First-principles data

crystal; case; functional; remark; adsorption energy relative to that on the clean surface (positive = destabilized) [eV]
HCOO adsorbed on Ru(0001) precovered with 1.3 chd per nm²; 1.59 nm² cell, chd: 1,3-cyclohexadiene; RPBE//rev-vdW-DF2; "the same calculation in rev-vdW-DF2 missed its lab check on clean surfaces; the search may have missed a lower arrangement of the layer; the clean surface's cell may differ in width"; 0.06